Simulation summary

With HSE06 on r2SCAN+rVV10 geometries, we obtain for a parallel bilayer of boron phosphide on MoS2 in AbA Bc stacking (sites lettered from the bottom, anions in capitals, strained to a common lattice) (remark: not checked against measurements) a VBM at K relative to the vacuum level above of -5.427 eV, a fraction of the VBM probability density in layer 1 from the bottom of 2 %, a fraction of the VBM probability density in layer 2 from the bottom of 98 %, a CBM at K vs. vacuum (top surface) of -4.183 eV, a layer-resolved CBM weight (layer 1, numbered bottom to top) of 7 % and a layer-resolved CBM weight (layer 2, numbered bottom to top) of 93 %. With DFT (LDA), we obtain for R-stacked bilayer MoSe2 sliding from the AbA BcB to the AbA CaC configuration (under a vertical pressure of 8 GPa, sites lettered from the bottom, anions in capitals) (remark: not checked against measurements) an EDW (shear wall, FK model) of 1.969 eV/nm, an energy per unit length of a tensile strain soliton (FK model) of 3.132 eV/nm and a tensile DW width (FK model) of 2.88 nm. Calculations on SiF2I2 adspecies on the Si termination of tetragonal MoSi2(112) with rev-vdW-DF2 yield a ΔZPVE on adsorption of 0.01 eV, a total net Bader charge summed over the adsorbate atoms of -0.04 e, a work function change upon adsorption at one adsorbate per 1.24 nm² of 0.14 eV and a highest harmonic vibrational frequency of the adsorbate of 908 1/cm. Calculations on substitutional As at a top-layer Sc site of the Sc-terminated ScSi(010) surface (axes c < a < b, As relaxes off the site) with BEEF-vdW on rescaled rev-vdW-DF2 geometries (remark: the same calculation in rev-vdW-DF2 missed its lab check on pure metals; metastable, as the impurity lies over 1 eV lower away from the site) yield a substitutional impurity formation energy (μ_As set by gaseous AsH3 minus 3/2 H2, μ_Sc by bulk solid Sc) of 0.99 eV and a segregation energy ΔE_seg referenced to a like site 4.8 Å beneath the surface (negative values favour this site) of -1.27 eV. Calculations on the reaction SiN* → N* + Si* on Ru/Si-terminated CsCl-type RuSi(110) with r2SCAN+rVV10//rev-vdW-DF2 (remark: the same calculation in rev-vdW-DF2 missed its lab check; the saddle has no imaginary mode on a rigid slab) yield an Ea from the adsorbed reactant of 1.29 eV. Calculations on an In atom (neighbours O at 2.12, 2.30, 2.30, 2.35 and 2.35 Å; H at 1.74 Å; nearest metal In at 3.01 Å; 1.74 Å from the defect) at interstitial H (charge -1; as H on metal; nearest metals In at 1.7 Å, In at 2.1 Å, In at 3.1 Å, In at 3.5 Å and Ga at 4.0 Å) in amorphous In-Ga-Zn oxide (In:Ga:Zn = 3:1:1) with HSE06 ΔSCF on r2SCAN geometries (remark: not checked against measurements; a learned potential made the glass; usually not the lowest form at this charge; includes a lasting rearrangement of the glass; without the cell's charged background, about 0.2 eV higher per unit of positive charge) yield an In 3d chemical shift in binding energy, referenced to the average of all In sites in the defect-free film of -0.01 eV. With DFT-HSE06, we obtain for charge-compensated Y-doped tetragonal Hf0.5Zr0.5O2 (P42/nmc) with Y on 18.8% of cation sites and vacancies on 4.69% of O sites (stress-free, one quasi-random Hf13Zr13Y6O61 cell) (remark: not checked against measurements; the tetragonal cell is distorted, and is tetragonal only on average; nearer to cubic than to tetragonal) a mean optical dielectric constant of 4.39. Calculations on gaseous OsBr⁺ (cation of: osmium monobromide) with ωB97M-V//ωB97X-D3(BJ) yield a multiplicity of the electronic ground state of 5. With ωB97M-V//ωB97X-D3(BJ), we obtain for the gas-phase dissociation Cr(PF3)2⁻ → Cr(PF3)⁻ + PF3 (remark: not checked against measurements) a 0 K dissociation energy of 0.82 eV. Calculations on an O atom (bonded to 1 Ga and 2 Zn at 1.86 to 1.95 Å) in amorphous InGaZnO4 of low density (5.53 g/cm³) (defect-free, quenched sample 5) with HSE06 on r2SCAN geometries (remark: such values missed their lab check; a learned potential made the glass) yield a ¹⁷O quadrupolar coupling constant C_Q of 3.59 MHz. With r2SCAN+rVV10//rev-vdW-DF2, we obtain for the elementary step COH* → OH* + C* on IrAl(110) with mixed Al/Ir termination (remark: the same calculation in rev-vdW-DF2 missed its lab check) an Ea from the adsorbed reactant of 1.10 eV. Calculations on an O atom (neighbours Zn at 1.86 Å (which has 2 O), Ga at 1.87 Å (5 O), Zn at 1.97 Å (4 O); 1.79 Å from the defect) at an O vacancy holding one H (charge 0; as H on metal; the missing O was bonded to 2 Ga and 1 Zn; nearest metals Zn at 1.4 Å, Ga at 1.9 Å, Ga at 2.3 Å, Zn at 3.1 Å and Zn at 3.7 Å) in amorphous mixed oxide of indium, gallium and zinc in the atomic proportions 1:3:2 with LAK on r2SCAN geometries (remark: not checked against measurements; a learned potential made the glass; this form is never the stable one in HSE06) yield a ¹⁷O isotropic hyperfine coupling constant of -38.2 MHz, an oxygen-17 principal hyperfine parameter A of smallest magnitude of -25.1 MHz, a principal ¹⁷O HFCC (middle in magnitude) of -25.3 MHz and a principal value of A(¹⁷O) with the largest magnitude of -64.3 MHz.